Simulation summary

According to r²SCAN, Mg/Si co-doped zinc-blende Al0.75Sc0.25N (2.08% Mg and 2.08% Si, as fractions of cation sites) (zero pressure, one Al34Sc12SiMgN48 SQS) (remark: not checked against measurements) has a total energy difference with respect to the wurtzite phase of 101.4 meV per formula unit. According to GGA-PBEsol, zinc blende ZnO with Hf on 4.17% of the cation sites and compensating vacancies on 4.17% of the cation sites (stress-free, one quasi-random Zn44Hf2O48 cell) (remark: not checked against measurements) has a total energy difference with respect to the wurtzite phase of -0.4 meV per formula unit. According to r2SCAN+rVV10, Ga-doped zinc-blende Zn0.67Mg0.33O (4.17% of cation sites) with 2.08% compensating cation vacancies (zero pressure, one Zn29Mg16Ga2O48 SQS) (remark: not checked against measurements) has a total energy difference with respect to the wurtzite phase of 35.2 meV per formula unit. At the r2SCAN+rVV10 level, zinc blende ZnS with Cd on 4.17% of the cation sites (stress-free, one quasi-random Zn46Cd2S48 cell) (remark: not checked against measurements) shows a total energy difference with respect to the wurtzite phase of -5.4 meV per formula unit. At the HSE06 on r2SCAN+rVV10 geometries level, Sr-Sn co-doped h-BN-like AlN (12.5% Sr, 12.5% Sn of cation sites), constrained to be planar (zero pressure, one Al36Sr6Sn6N48 SQS) (remark: not checked against measurements) shows a total energy difference with respect to the wurtzite phase of 273.2 meV per formula unit. At the GGA-PBEsol level, rock salt Zn0.67Mg0.33O with In on 8.33% of the cation sites and compensating vacancies on 4.17% of the cation sites (stress-free, one quasi-random Zn26Mg16In4O48 cell) (remark: the same calculation in r2SCAN+rVV10 missed its lab check) shows a total energy difference with respect to the wurtzite phase of 6.2 meV per formula unit. At the LDA level, Al-doped zinc-blende Zn0.67Mg0.33O (8.33% of cation sites) with 4.17% compensating cation vacancies (zero pressure, one Zn26Mg16Al4O48 SQS) (remark: not checked against measurements) shows a total energy difference with respect to the wurtzite phase of 31.8 meV per formula unit. At the LDA level, Mg/W co-doped zinc-blende GaN (25% Mg and 8.33% W, as fractions of cation sites) (zero pressure, one Ga32Mg12W4N48 SQS) (remark: not checked against measurements) shows a total energy difference with respect to the wurtzite phase of -24.8 meV per formula unit. At the HSE06 on r2SCAN+rVV10 geometries level, B-Lu co-doped h-BN-like AlN (4.17% B, 4.17% Lu of cation sites), constrained to be planar (zero pressure, one Al44B2Lu2N48 SQS) (remark: not checked against measurements) shows a total energy difference with respect to the wurtzite phase of 252.9 meV per formula unit. At the r2SCAN+rVV10 level, Zn/Ge co-doped zinc-blende GaN (12.5% Zn and 12.5% Ge, as fractions of cation sites) (zero pressure, one Ga36Zn6Ge6N48 SQS) (remark: not checked against measurements) shows a total energy difference with respect to the wurtzite phase of -20.9 meV per formula unit. According to r²SCAN, antimony-doped AlN, rocksalt phase, doping level 4.17% of cation sites (zero pressure, one Al46Sb2N48 SQS) (remark: the same calculation in r2SCAN+rVV10 missed its lab check) has a total energy difference with respect to the wurtzite phase of 442.4 meV per formula unit. At the GGA-PBEsol level, Zn/O co-substituted B1-Al0.67Sc0.33N (Zn on 2.08% of cation sites, O on 2.08% of anion sites) (zero pressure, one Al31Sc16ZnN47O SQS) (remark: the same calculation in r2SCAN+rVV10 missed its lab check) shows a total energy difference with respect to the wurtzite phase of 35.8 meV per formula unit.